Simulation summary

Q: What does transition-state theory on r²SCAN+rVV10 give for a single Al adatom on Cl-terminated Si(111) (one Cl per surface Si atom) (remark: this method missed its lab check on barriers; may depend on the cell and k-mesh; only a scale, as the barrier is under 3 kT)?
A: The rate per path of hopping in the easiest direction (400 °C) is 2.3e+11 s⁻¹.